We ran r2SCAN meta-GGA on Si3Ge (P-4m2) with P on 2.08% of the Si sites (7.5×10²⁰ cm⁻³) (ordered alloy, periodic array of neutral dopants, site beside 4 Si, at the undoped r2SCAN lattice, site symmetry -42m, no spin-orbit coupling) (remark: the same calculation in HSE06 missed its lab check; another form is close in energy, and other methods may prefer it; the sampled k-points may miss some valleys) and found that its m*_e,opt of the undoped host at matched carrier density with jellium compensation is 0.444 m₀ and its unscreened plasma frequency of the undoped host with the same number of electrons in a jellium background is 1.53 eV.
We ran TASK on r2SCAN geometries on arsenic-doped Si3Ge (P-4m2) containing 2.5×10²⁰ cm⁻³ of substitutional As_Si (0.694% of that sublattice) (ordered alloy, periodic array of neutral dopants, site beside 2 Si and 2 Ge, at the undoped r2SCAN lattice, site symmetry mm2, no spin-orbit coupling) (remark: the same calculation in HSE06 missed its lab check; another form is close in energy, and other methods may prefer it) and found that its optical effective mass m*_opt from rigidly filling the undoped host's conduction band with as many electrons is 0.448 m₀ and its unscreened Drude plasma frequency of the pure host with equivalent rigid-band electron doping is 0.880 eV.
We ran r2SCAN meta-GGA on Ga-substituted 3C-SiC (F-43m, 1.56% of the Si sublattice, dopant concentration 7.6×10²⁰ cm⁻³) (neutral dopants in a periodic supercell, undoped r2SCAN lattice parameters, without SOC) (remark: the same calculation in HSE06 missed its lab check) and found that its conductivity effective mass of the undoped host with the same number of holes in the rigid-band model is 0.688 m₀ and its bare plasma energy for the same number of holes in the rigid bands of the undoped host is 1.23 eV.
We ran TASK on r2SCAN geometries on crystalline silicon (Fd-3m) with 9.2×10²⁰ cm⁻³ of gallium impurities occupying 1.85% of the lattice sites (neutral dopants in a periodic supercell, undoped r2SCAN lattice parameters, without SOC) (remark: the same calculation in HSE06 missed its lab check) and found that its conductivity effective mass of the undoped host with the same number of holes in the rigid-band model is 0.338 m₀ and its bare plasma energy for the same number of holes in the rigid bands of the undoped host is 1.93 eV.
We ran r2SCAN on r2SCAN+rVV10 geometries on 2H-phase WS2 (P63/mmc) with 1% As-for-S substitution (dopant concentration 3.7×10²⁰ cm⁻³) (non-SOC calculation, bulk layered phase, ordered array of charge-neutral dopants, undoped lattice constants from r2SCAN+rVV10) (remark: the same calculation in HSE06 missed its lab check) and found that its conductivity effective mass of the undoped host with the same number of holes in the rigid-band model is 0.712 m₀ and its bare plasma energy for the same number of holes in the rigid bands of the undoped host is 0.844 eV.
When 3C-SiC (F-43m) containing 1.8×10²¹ cm⁻³ of substitutional Bi_Si (3.7% of the Si sublattice) (neutral dopants in a periodic supercell, undoped r2SCAN lattice parameters, without SOC) is calculated with LAK on r2SCAN geometries (remark: the same calculation in HSE06 missed its lab check), the optical effective mass m*_opt from rigidly filling the undoped host's conduction band with as many electrons is 0.388 m₀ and the unscreened Drude plasma frequency of the pure host with equivalent rigid-band electron doping is 2.52 eV.
We ran r2SCAN on r2SCAN+rVV10 geometries on 2H-phase WSe2 (P63/mmc) with 2.08% As-for-Se substitution (dopant concentration 6.7×10²⁰ cm⁻³) (non-SOC calculation, bulk layered phase, ordered array of charge-neutral dopants, undoped lattice constants from r2SCAN+rVV10) (remark: the same calculation in HSE06 missed its lab check) and found that its conductivity effective mass of the undoped host with the same number of holes in the rigid-band model is 0.858 m₀ and its bare plasma energy for the same number of holes in the rigid bands of the undoped host is 1.04 eV.
When 2H-phase WSe2 (P63/mmc) with 1.56% As-for-Se substitution (dopant concentration 5.0×10²⁰ cm⁻³) (non-SOC calculation, bulk layered phase, ordered array of charge-neutral dopants, undoped lattice constants from r2SCAN+rVV10) is calculated with TASK on r2SCAN+rVV10 geometries (remark: the same calculation in HSE06 missed its lab check; the sampled k-points may miss some valleys), the m*_h,opt of the undoped host at matched carrier density with jellium compensation is 0.837 m₀ and the unscreened plasma energy of the undoped host at the same hole concentration with a jellium background is 0.911 eV.
When 2H-phase WS2 (P63/mmc) with 2% V-for-W substitution (dopant concentration 3.7×10²⁰ cm⁻³) (non-SOC calculation, bulk layered phase, ordered array of charge-neutral dopants, undoped lattice constants from r2SCAN+rVV10) is calculated with TASK on r2SCAN+rVV10 geometries (remark: the same calculation in HSE06 missed its lab check), the conductivity effective mass of the undoped host with the same number of holes in the rigid-band model is 0.686 m₀ and the bare plasma energy for the same number of holes in the rigid bands of the undoped host is 0.860 eV.
We ran HSE06 on r2SCAN geometries on 3C-SiC (F-43m) with Al on 6.25% of the Si sites (3.0×10²¹ cm⁻³) (periodic array of neutral dopants, at the undoped r2SCAN lattice, no spin-orbit coupling) (remark: this method missed its lab check) and found that its conductivity effective mass of the undoped host with the same number of holes in the rigid-band model is 0.707 m₀ and its bare plasma energy for the same number of holes in the rigid bands of the undoped host is 2.43 eV.
When 2H-phase WS2 (P63/mmc) with 1.56% As-for-S substitution (dopant concentration 5.7×10²⁰ cm⁻³) (non-SOC calculation, bulk layered phase, ordered array of charge-neutral dopants, undoped lattice constants from r2SCAN+rVV10) is calculated with r2SCAN on r2SCAN+rVV10 geometries (remark: the same calculation in HSE06 missed its lab check), the conductivity effective mass of the undoped host with the same number of holes in the rigid-band model is 0.765 m₀ and the bare plasma energy for the same number of holes in the rigid bands of the undoped host is 1.02 eV.
When arsenic-doped Si3Ge (P-4m2) containing 1.9×10²⁰ cm⁻³ of substitutional As_Ge (1.56% of that sublattice) (chemically ordered alloy, periodic neutral impurities, r2SCAN lattice of the undoped host, spin-orbit coupling neglected) is calculated with LAK on r2SCAN geometries (remark: the same calculation in HSE06 missed its lab check), the optical effective mass m*_opt from rigidly filling the undoped host's conduction band with as many electrons is 0.443 m₀ and the unscreened Drude plasma frequency of the pure host with equivalent rigid-band electron doping is 0.766 eV.
When crystalline silicon (Fd-3m) with 2.3×10²⁰ cm⁻³ of antimony impurities occupying 0.463% of the lattice sites (neutral dopants in a periodic supercell, undoped r2SCAN lattice parameters, without SOC) is calculated with TASK on r2SCAN geometries (remark: the same calculation in HSE06 missed its lab check), the optical effective mass m*_opt from rigidly filling the undoped host's conduction band with as many electrons is 0.294 m₀ and the unscreened Drude plasma frequency of the pure host with equivalent rigid-band electron doping is 1.04 eV.
When 3C-SiC (F-43m) with Te on 1.56% of the C sites (7.6×10²⁰ cm⁻³) (periodic array of neutral dopants, at the undoped r2SCAN lattice, no spin-orbit coupling) is calculated with LAK on r2SCAN geometries (remark: the same calculation in HSE06 missed its lab check), the optical effective mass m*_opt from rigidly filling the undoped host's conduction band with as many electrons is 0.379 m₀ and the unscreened Drude plasma frequency of the pure host with equivalent rigid-band electron doping is 2.34 eV.
When crystalline silicon (Fd-3m) with 7.7×10²⁰ cm⁻³ of bismuth impurities occupying 1.56% of the lattice sites (neutral dopants in a periodic supercell, undoped r2SCAN lattice parameters, without SOC) is calculated with TASK on r2SCAN geometries (remark: the same calculation in HSE06 missed its lab check), the optical effective mass m*_opt from rigidly filling the undoped host's conduction band with as many electrons is 0.349 m₀ and the unscreened Drude plasma frequency of the pure host with equivalent rigid-band electron doping is 1.75 eV.
We ran HSE06 on r2SCAN+rVV10 geometries on 2H-WSe2 (P63/mmc) with P on 6.25% of the Se sites (2.0×10²¹ cm⁻³) (bulk layered crystal, periodic array of neutral dopants, at the undoped r2SCAN+rVV10 lattice, no spin-orbit coupling) (remark: this method missed its lab check) and found that its conductivity effective mass of the undoped host with the same number of holes in the rigid-band model is 0.838 m₀ and its bare plasma energy for the same number of holes in the rigid bands of the undoped host is 1.82 eV.
When F-43m SiGe containing 3.7×10²⁰ cm⁻³ of Ga_Si defects (1.56% of Si sites) (chemically ordered alloy, periodic neutral impurities, r2SCAN lattice of the undoped host, spin-orbit coupling neglected) is calculated with LAK on r2SCAN geometries (remark: the same calculation in HSE06 missed its lab check), the conductivity effective mass of the undoped host with the same number of holes in the rigid-band model is 0.314 m₀ and the bare plasma energy for the same number of holes in the rigid bands of the undoped host is 1.27 eV.
When 3C-SiC (F-43m) containing 1.5×10²¹ cm⁻³ of substitutional B_Si (3.12% of the Si sublattice) (neutral dopants in a periodic supercell, undoped r2SCAN lattice parameters, without SOC) is calculated with TASK on r2SCAN geometries (remark: the same calculation in HSE06 missed its lab check), the conductivity effective mass of the undoped host with the same number of holes in the rigid-band model is 0.675 m₀ and the bare plasma energy for the same number of holes in the rigid bands of the undoped host is 1.76 eV.
When SiGe (F-43m) with In on 3.12% of the Si sites (7.3×10²⁰ cm⁻³) (ordered alloy, periodic array of neutral dopants, at the undoped r2SCAN lattice, no spin-orbit coupling) is calculated with HSE06 on r2SCAN geometries (remark: this method missed its lab check), the conductivity effective mass of the undoped host with the same number of holes in the rigid-band model is 0.323 m₀ and the bare plasma energy for the same number of holes in the rigid bands of the undoped host is 1.77 eV.
We ran LAK on r2SCAN geometries on F-43m SiGe containing 8.7×10²⁰ cm⁻³ of Ga_Ge defects (3.7% of Ge sites) (chemically ordered alloy, periodic neutral impurities, r2SCAN lattice of the undoped host, spin-orbit coupling neglected) (remark: the same calculation in HSE06 missed its lab check) and found that its conductivity effective mass of the undoped host with the same number of holes in the rigid-band model is 0.342 m₀ and its bare plasma energy for the same number of holes in the rigid bands of the undoped host is 1.87 eV.
When 3C-SiC (F-43m) with As on 1.56% of the Si sites (7.6×10²⁰ cm⁻³) (periodic array of neutral dopants, at the undoped r2SCAN lattice, no spin-orbit coupling) is calculated with LAK on r2SCAN geometries (remark: the same calculation in HSE06 missed its lab check), the optical effective mass m*_opt from rigidly filling the undoped host's conduction band with as many electrons is 0.352 m₀ and the unscreened Drude plasma frequency of the pure host with equivalent rigid-band electron doping is 1.72 eV.
We ran TASK on r2SCAN geometries on F-43m SiGe with [Tl_Ge] = 1.5×10²¹ cm⁻³ (6.25% of Ge sites) (chemically ordered alloy, periodic neutral impurities, r2SCAN lattice of the undoped host, spin-orbit coupling neglected) (remark: the same calculation in HSE06 missed its lab check) and found that its conductivity effective mass of the undoped host with the same number of holes in the rigid-band model is 0.321 m₀ and its bare plasma energy for the same number of holes in the rigid bands of the undoped host is 2.51 eV.
We ran r2SCAN meta-GGA on SiGe (F-43m) with Sb on 6.25% of the Ge sites (1.5×10²¹ cm⁻³) (ordered alloy, periodic array of neutral dopants, at the undoped r2SCAN lattice, no spin-orbit coupling) (remark: the same calculation in HSE06 missed its lab check; the sampled k-points may miss some valleys) and found that its m*_e,opt of the undoped host at matched carrier density with jellium compensation is 0.392 m₀ and its unscreened plasma frequency of the undoped host with the same number of electrons in a jellium background is 2.27 eV.
We ran LAK on r2SCAN geometries on Si3Ge (P-4m2) at a substitutional Al doping level of 1.5×10²¹/cm³ (12.5% of Ge positions) (chemically ordered alloy, periodic neutral impurities, r2SCAN lattice of the undoped host, spin-orbit coupling neglected) (remark: the same calculation in HSE06 missed its lab check) and found that its conductivity effective mass of the undoped host with the same number of holes in the rigid-band model is 0.389 m₀ and its bare plasma energy for the same number of holes in the rigid bands of the undoped host is 2.31 eV.
We ran r2SCAN meta-GGA on F-43m SiGe containing 8.7×10²⁰ cm⁻³ of B_Si defects (3.7% of Si sites) (chemically ordered alloy, periodic neutral impurities, r2SCAN lattice of the undoped host, spin-orbit coupling neglected) (remark: the same calculation in HSE06 missed its lab check) and found that its conductivity effective mass of the undoped host with the same number of holes in the rigid-band model is 0.325 m₀ and its bare plasma energy for the same number of holes in the rigid bands of the undoped host is 1.92 eV.
We ran r2SCAN meta-GGA on SiC (polytype 4H, P63mc) with 7.6×10²⁰ cm⁻³ of P impurities at 1.56% occupancy of the C sublattice (r2SCAN cell dimensions of the dopant-free crystal, periodic neutral dopants, h site 4-fold coordinated by Si, local point group 3m, spin-orbit effects excluded) (remark: the same calculation in HSE06 missed its lab check; another form is close in energy, and other methods may prefer it) and found that its optical effective mass m*_opt from rigidly filling the undoped host's conduction band with as many electrons is 0.420 m₀ and its unscreened Drude plasma frequency of the pure host with equivalent rigid-band electron doping is 1.57 eV.
When Si (Fd-3m) with As on 1.85% of the Si sites (9.2×10²⁰ cm⁻³) (periodic array of neutral dopants, at the undoped r2SCAN lattice, no spin-orbit coupling) is calculated with LAK on r2SCAN geometries (remark: the same calculation in HSE06 missed its lab check), the optical effective mass m*_opt from rigidly filling the undoped host's conduction band with as many electrons is 0.380 m₀ and the unscreened Drude plasma frequency of the pure host with equivalent rigid-band electron doping is 1.83 eV.
We ran TASK on r2SCAN geometries on B-doped 4H-SiC (P6₃mc, 3.0×10²¹ cm⁻³, 6.25% of Si sites substituted) (r2SCAN cell dimensions of the dopant-free crystal, periodic neutral dopants, h site 4-fold coordinated by C, local point group 3m, spin-orbit effects excluded) (remark: the same calculation in HSE06 missed its lab check; another form is close in energy, and other methods may prefer it) and found that its conductivity effective mass of the undoped host with the same number of holes in the rigid-band model is 1.08 m₀ and its bare plasma energy for the same number of holes in the rigid bands of the undoped host is 1.97 eV.
We ran LAK on r2SCAN geometries on F-43m SiGe containing 7.3×10²⁰ cm⁻³ of Tl_Si defects (3.12% of Si sites) (chemically ordered alloy, periodic neutral impurities, r2SCAN lattice of the undoped host, spin-orbit coupling neglected) (remark: the same calculation in HSE06 missed its lab check) and found that its conductivity effective mass of the undoped host with the same number of holes in the rigid-band model is 0.334 m₀ and its bare plasma energy for the same number of holes in the rigid bands of the undoped host is 1.74 eV.
When 2H-phase WS2 (P63/mmc) with 1.56% P-for-S substitution (dopant concentration 5.7×10²⁰ cm⁻³) (non-SOC calculation, bulk layered phase, ordered array of charge-neutral dopants, undoped lattice constants from r2SCAN+rVV10) is calculated with LAK on r2SCAN+rVV10 geometries (remark: the same calculation in HSE06 missed its lab check), the conductivity effective mass of the undoped host with the same number of holes in the rigid-band model is 0.744 m₀ and the bare plasma energy for the same number of holes in the rigid bands of the undoped host is 1.03 eV.
When As-substituted 3C-SiC (F-43m, 1.56% of the C sublattice, dopant concentration 7.6×10²⁰ cm⁻³) (neutral dopants in a periodic supercell, undoped r2SCAN lattice parameters, without SOC) is calculated with r2SCAN meta-GGA (remark: the same calculation in HSE06 missed its lab check), the optical effective mass m*_opt from rigidly filling the undoped host's conduction band with as many electrons is 0.343 m₀ and the unscreened Drude plasma frequency of the pure host with equivalent rigid-band electron doping is 1.74 eV.
We ran r2SCAN on r2SCAN+rVV10 geometries on 2H-phase WS2 (P63/mmc) with 2% Nb-for-W substitution (dopant concentration 3.7×10²⁰ cm⁻³) (non-SOC calculation, bulk layered phase, ordered array of charge-neutral dopants, undoped lattice constants from r2SCAN+rVV10) (remark: the same calculation in HSE06 missed its lab check) and found that its conductivity effective mass of the undoped host with the same number of holes in the rigid-band model is 0.712 m₀ and its bare plasma energy for the same number of holes in the rigid bands of the undoped host is 0.844 eV.